{"formula": "Fe3Ni2", "sg": "#12", "xc": "r²SCAN+rVV10", "remark": "doubtful: it includes the strain energy of another functional's geometry", "formation energy per atom [eV per atom]": -0.03}